Compound & System & Method & Remark & Result \\
\hline
unsupported 6-cation-layer (010) slab cleaved from ferroelectric o-HfO$_2$ (Pca21) & polar axis along c, 1 O per surface replaced by 2 Cl each, per 26 Å² cell & one-shot HSE06 on r2SCAN+rVV10 orbitals and geometries & this method missed its lab check; the k-mesh can miss a band edge & ionization energy from the bulk VBM averaged over both surfaces 9.67 eV \\
unsupported 8-cation-layer (101) slab cleaved from ferroelectric o-ZrO$_2$ (Pca21) & c as the polar axis, 1 surface oxygen exchanged one-for-one for NH on each side per 37 Å² cell & HSE06 on r2SCAN+rVV10 geometries & not checked against measurements; it may have no barrier to the lower form; sensitive to the arrangement of H; only metastable; the k-mesh can miss a band edge & ionisation potential at the positive polar surface 3.96 eV; ionization potential (IP) of the negative polar face 6.39 eV; χ (P⁺ surface) 1.43 eV; electron affinity E$_{vac}$ − E$_C$ on the side with negative bound polarization charge 3.86 eV; calculated bandgap (counting any surface states) 2.53 eV \\
unsupported 8-cation-layer (101) slab cleaved from ferroelectric o-Hf$_{0.5}$Zr$_{0.5}$O$_2$ (Pca21) & P ∥ c, alternating Hf/Zr planes, 1 × (NH$_2$⁻ on the P+ face, H⁺ on the P− face) adsorbed per 37 Å² & one-shot HSE06 on r2SCAN+rVV10 orbitals and geometries & this method missed its lab check; sensitive to the arrangement of H; the k-mesh can miss a band edge & ionisation potential from the bulk valence band maximum at the positively polarised face 7.26 eV; ionisation energy from the bulk band edge (polarisation's negative face) 6.84 eV \\